Computed values

Formula, Space group, Functional, Remark, Result
TbMnSi, "Pnma, #62", r2SCAN meta-GGA, -, interband imaginary permittivity ε″ at 0.5 eV 40; interband imaginary permittivity ε″ at 0.75 eV 26; interband imaginary permittivity ε″ at 1 eV 23; interband imaginary permittivity ε″ at 1.25 eV 25; interband imaginary permittivity ε″ at 1.5 eV 24; interband imaginary permittivity ε″ at 2 eV 14
fergusonite-type NdTaO4, -, r²SCAN shifted to the HSE06 gap, 4f levels left out, direct absorption edge (α = 1 μm⁻¹) 5.94 eV; calculated E_onset − E_g 0.25 eV; direct absorption edge (α = 10 μm⁻¹) 6.25 eV; coefficient of direct absorption for 589 nm light 0.00 per μm; ideal solar cell efficiency for a 0.5 μm thick absorber with direct absorption only 0.0 %